{"compound": "oxidation by aqueous peracetic acid (PAA) of the Ge–Ge bond in germanium modeled as a Ge(GeH3)(OH)F–GeH3 cluster", "system": "extra explicit H2O: 3, etchant: 1 mol/L, reaction type: multistep oxidation", "method": "ωB97M-V/C-PCM//B3LYP-D4", "remark": "this method missed its lab check; the change with temperature is unreliable; B3LYP-D4 and ωB97M-V disagree, so the saddle may be misplaced; probably too high, as this functional overestimates saddles with a long O-O bond; ωB97M-V's barriers for Ge and SiGe are far above those from measured etch rates", "log10 of the per-bond transition state theory rate in s⁻¹ at 80 °C in 1 M etchant": -4.7}
{"compound": "Si–Si bond scission by OH⁻ in water for the silicon model cluster Si(SiH3)(OH)2–SiH3", "system": "1 further explicit water, etchant at 1 mol/L, associative path", "method": "ωB97M-V/C-PCM//B3LYP-D4", "remark": "this method missed its lab check; the change with temperature is unreliable; with so few waters the barrier may be far off", "log10 of the per-bond transition state theory rate in s⁻¹ at 80 °C in 1 M etchant": 6.9}
{"compound": "the aqueous cleavage of the Si-O bond of Si(OH)3-OAl(OH)3⁻ (a cluster model of a silicate of Al) by OH⁻", "system": "3 further explicit waters, etchant at 1 mol/L, associative path", "method": "LC-ωPBE-D3(BJ)/SMD//B3LYP-D4", "remark": "this method missed its lab check; the change with temperature is unreliable; continuum solvation is poor at so high a charge; the metal has fewer neighbors than in many solids, so may react far more easily than its film; the metal may hold too few waters; forms with a further bridge, which can be much lower, were left out", "log10 of the per-bond transition state theory rate in s⁻¹ at 80 °C in 1 M etchant": 0.1}
{"compound": "F⁻ attack on the Si-Si bond of SiH3-SiH3 in aqueous solution (silicon cluster model)", "system": "1 further explicit water, etchant at 1 mol/L, associative path", "method": "ωB97M-V/C-PCM//B3LYP-D4", "remark": "this method missed its lab check; the change with temperature is unreliable; rough, as its top isn't a saddle; with so few waters the barrier may be far off", "log10 of the per-bond transition state theory rate in s⁻¹ at 80 °C in 1 M etchant": 5.6}
{"compound": "hydrolytic Si–N scission mediated by aqueous NH3 in a Si(NH2)2(OH)-N(SiH3)2 cluster representing silicon nitride", "system": "extra explicit waters: 3, etchant: 1 M, mechanism: associative", "method": "LC-ωPBE-D3(BJ)/SMD//B3LYP-D4", "remark": "this method missed its lab check; the change with temperature is unreliable; probably overstates the barrier, as another protonated group would leave first; ωB97M-V's Si-N barriers are far below those from measured etch rates", "log10 of the per-bond transition state theory rate in s⁻¹ at 80 °C in 1 M etchant": -1.6}
{"compound": "aqueous cleavage of the Hf-O bond of Hf(OH)3-OY(OH)2(H2O) (a cluster model of doped or mixed HfO2) by acid hydrolysis with H3O⁺", "system": "1 M etchant, +3 explicit H2O, hydrolytic cleavage", "method": "LC-ωPBE-D3(BJ)/SMD//B3LYP-D4", "remark": "this method missed its lab check; the change with temperature is unreliable; the metal has fewer neighbors than in many solids, so may react far more easily than its film; the metal may hold too few waters; ωB97M-V's barriers on metals are below measured ones; forms with a further bridge, which can be much lower, were left out", "log10 of the per-bond transition state theory rate in s⁻¹ at 80 °C in 1 M etchant": 5.7, "log10 of the per-bond transition state theory rate in s⁻¹ at 160 °C in 1 M etchant": 7.1}
{"compound": "the aqueous cleavage of the Si-O bond of SiF3-OSi(OH)3 (a cluster model of SiO2) by HF", "system": "no further explicit waters, etchant at 1 mol/L, associative path", "method": "ωB97M-V/C-PCM//B3LYP-D4", "remark": "this method missed its lab check; the change with temperature is unreliable", "log10 of the per-bond transition state theory rate in s⁻¹ at 80 °C in 1 M etchant": -3.6}
{"compound": "aqueous acid hydrolysis with H3O⁺ of the In–O bond of In(OH)2(H2O)–OSi(OH)3 (cluster model of In silicate)", "system": "1 M etchant, +3 explicit H2O, hydrolytic cleavage", "method": "ωB97M-V/C-PCM//B3LYP-D4", "remark": "this method missed its lab check; a lower path may exist; the metal has fewer neighbors than in many solids, so may react far more easily than its film; the metal may hold too few waters; ωB97M-V's barriers on metals are below measured ones; forms with a further bridge, which can be much lower, were left out", "log10 of the per-bond transition state theory rate in s⁻¹ at 25 °C in 1 M etchant": 4.7}
{"compound": "aqueous cleavage of the Si-O bond of Si(OH)2-O in the ring Si(OH)2O(SiH2O)4 (a cluster model of SiO2) by OH⁻ with N(CH3)4⁺", "system": "1 M pre-complexed etchant, +3 explicit H2O, associative route", "method": "LC-ωPBE-D3(BJ)/SMD//B3LYP-D4", "remark": "this method missed its lab check; the change with temperature is unreliable", "base-10 logarithm of the per-bond Eyring rate in s⁻¹ at 80 °C and a pre-associated etchant concentration of 1 mol L⁻¹": 2.2}
{"compound": "hydrolysis of the Si–N bond in the silicon nitride cluster model Si(NH2)2(OH)-NHSiH3 by water in aqueous solution", "system": "+2 explicit H2O, pure H2O, associative", "method": "PBE0-D3(BJ)/SMD//B3LYP-D4", "remark": "this method missed its lab check; the change with temperature is unreliable; ωB97M-V's Si-N barriers are far below those from measured etch rates", "log10 of the reaction rate per bond in 1/s from the Eyring equation for pure water at 80 °C": 3.2, "log10 of the reaction rate per bond in 1/s from the Eyring equation for pure water at 160 °C": 3.3}
{"compound": "SiH3-SiH3 + H2O in water, Si-Si bond cleavage (cluster model of silicon)", "system": "+6 explicit H2O, pure H2O, associative", "method": "PBE0-D3(BJ)/SMD//B3LYP-D4", "remark": "this method missed its lab check; the change with temperature is unreliable", "log10 of the reaction rate per bond in 1/s from the Eyring equation for pure water at 80 °C": -5.5, "log10 of the reaction rate per bond in 1/s from the Eyring equation for pure water at 160 °C": -3.6}
{"compound": "oxidation of the Si–Ge bond in the SiGe cluster model Si(GeH3)3-GeH3 by H2SO5 in aqueous solution", "system": "one-step oxidation mechanism, with 3 additional explicit waters, etchant as a preformed complex at 1 M", "method": "r²SCAN-D4/SMD//B3LYP-D4", "remark": "this method missed its lab check; the change with temperature is unreliable; ωB97M-V's barriers for Ge and SiGe are far above those from measured etch rates", "base-10 logarithm of the per-bond Eyring rate in s⁻¹ at 80 °C and a pre-associated etchant concentration of 1 mol L⁻¹": -1.3, "base-10 logarithm of the per-bond Eyring rate in s⁻¹ at 130 °C and a pre-associated etchant concentration of 1 mol L⁻¹": -0.6}